Calculated properties

Within r²SCAN+U and HSE06, rhombohedral TiFe3Bi3SrO12 (space group R3, no. 146) is found to have an elastic stiffness C15 of 0.8 GPa.
Within r2SCAN meta-GGA, monoclinic WBa2O3F4 (space group Cc, no. 9) is found to have an elastic stiffness C44 of 29.3 GPa, an elastic stiffness C55 of 37.5 GPa, an elastic stiffness C66 of 33.4 GPa, an elastic stiffness C15 of -17.3 GPa, an elastic stiffness C25 of 2.7 GPa and an elastic stiffness C35 of -14.9 GPa.
Within r2SCAN meta-GGA, cubic ordered GaSb0.125As0.875 (space group F-43m, no. 216) is found to have an elastic stiffness C11 of 112 GPa, an elastic stiffness C12 of 48.0 GPa and an elastic stiffness C44 of 57.2 GPa.
Within r²SCAN+rVV10 and r²SCAN, monoclinic Ag2BaGeSe2S2 (space group C2, no. 5) is found to have an elastic stiffness C11 of 67.3 GPa, an elastic stiffness C12 of 36.1 GPa, an elastic stiffness C13 of 38.8 GPa, an elastic stiffness C22 of 56.3 GPa, an elastic stiffness C23 of 38.3 GPa and an elastic stiffness C33 of 80.3 GPa.